DFT results

crystal, space group, functional, remark, result
KLiSn, "I4/mmm, no. 139", r²SCAN, -, Re εr at 633 nm wavelength 7.9; ε2 at 633 nm 6.7
Cr3PdP4, "Pm, no. 6", r²SCAN, -, calculated VBM–CBM gap 0.0 eV
Li5HF4, "R-3m, no. 166", r2SCAN shifted to the HSE06 gap, -, direct absorption onset at α = 1 μm⁻¹ 7.08 eV; calculated absorption onset energy minus bandgap 0.58 eV; direct absorption onset at α = 10 μm⁻¹ 7.08 eV; α at 589 nm (direct transitions only) 0.00 per μm; maximum theoretical PV efficiency for a 0.5-micrometer-thick absorber (direct absorption only) 0.0 %
YZrSb, "P4/nmm, no. 129", r2SCAN+rVV10, -, mean interband ε″ (800–2500 nm) 23
Pu(TeO3)2, P21/c, r²SCAN, -, bulk modulus 48 GPa
Pb(HF2)F3, "C2/c, no. 15", r2SCAN+rVV10, -, hole effective mass along b 4.6 m_e; hole effective mass at 16° from the normal to the bc plane 7.5 m_e; effective hole mass along a direction tilted 16° from the c axis 49 m_e
TiCoNiIr, "Pmmm, no. 47", r²SCAN, "metallic, and in good metals electrons carry most of the heat", "Pugh ratio (K/G) 1.91; longitudinal wave velocity 5.70 km s⁻¹; speed of sound (transverse waves) 3.17 km s⁻¹; Debye-averaged speed of sound 3.53 km s⁻¹; T_Debye 451 K; κL,min 1.2 W/m-K"
CaPt2Sb2, "P2_1/m, no. 11", r²SCAN, -, Ca 3d projected DOS at the Fermi level (states/eV per Ca atom) 0.22; Pt 5d projected DOS at the Fermi level (states/eV per Pt atom) 0.26; Sb 5s projected DOS at the Fermi level (states/eV per Sb atom) 0.050; Sb 5p projected DOS at the Fermi level (states/eV per Sb atom) 0.37
Ca12Al14O33, "I-4, no. 82", r²SCAN, -, bulk modulus 105 GPa
PuSb4O12, "Im-3, no. 204", r2SCAN+U, -, magnetization M 0.2 Bohr magnetons per atom
V2Co2GaSb, I-42d, r²SCAN, -, energy offset between the first and second valence bands 0.00 eV
Ra3SrBi2O9, "P-3m1, no. 164", r²SCAN, -, electron effective mass 0.24 m_e
SrNiZn2, "R3m, no. 160", r²SCAN, -, ΔHf -0.2 eV per atom
Rb3Fe2S4, Pnma, r2SCAN+rVV10, -, linear pressure coefficient of Eg 10.9 meV/GPa; calculated hydrostatic deformation potential of the gap (dE_g/dlnV) -0.30 eV; calculated dE_g^dir/d ln V -0.43 eV; slope of ln(magnetic moment) vs. ln(volume) 0.14; bulk modulus under hydrostatic loading 27.3 GPa
WPt6In, "P4/mmm, no. 123", r²SCAN, -, W 5d projected DOS at the Fermi level (states/eV per W atom) 1.52; Pt 5d projected DOS at the Fermi level (states/eV per Pt atom) 0.31; In 5s projected DOS at the Fermi level (states/eV per In atom) 0.016; In 5p projected DOS at the Fermi level (states/eV per In atom) 0.32
FeNi3P2, Ibam, r²SCAN, -, R(450 nm) 46 %; R(550 nm) 51 %; R(633 nm) 53 %; R(650 nm) 53 %